{"formula": "CdI2-type manganese diiodide", "observed": "ordered moment 4.6 μB (trigonal, for Mn, 1.3 K)", "xc": "rev-vdW-DF2", "remark": "not the ground state", "highest spin moment of any atom [μB]": 4.338}